Neutral silicon on the tellurium site (SiTe) in CrSiTe3 [R-3] (30-atom host supercell) was studied in rVV10 (remark: doubtful: the moment doesn't fit the electron count, so bands are partly filled on this k-mesh), where its net magnetic moment of the simulation cell (spin only) equals 17.75 Bohr magnetons and its maximum local spin moment equals 3.015 Bohr magnetons. Within PBE, BaNa9 [P-6m2] is found to have a volume of 40.0 Å³/atom. Within HSE06, a (11-20) slab of Al2NP [P3m1] (6.9-Å-thick slab) is found to have an ionisation energy of 5.74 eV. A (100) slab of TiVO4 [P-42_1m] (9.1-Å-thick slab) was studied in vdW-DF-cx (remark: doubtful), where its workfunction equals 5.44 eV. MoSn2S6 [C2/m] was studied in rev-vdW-DF2, where its magnetic moment per atom equals 0.08 μ_B/atom. A (10-10) slab of SiAl2 [P-3m1] (12.3-Å-thick slab) was studied in PBE, where its workfunction equals 4.21 eV. A (100) film of Ga5As2Sb3 (about 8 Å thick ({110} on the underlying cubic axes), with N for the outermost As) was studied in HSE06, where its theoretical energy gap equals 1.38 eV. Within PBE+D3(BJ), an atomically thin sheet of InGaSSe [R3m] (2-layer) is found to have an average nearest-neighbor distance ⟨dNN⟩ of 2.508 Å, a thickness d from the bottommost to the topmost atom of 13.05 Å and an average interlayer spacing of 8.033 Å.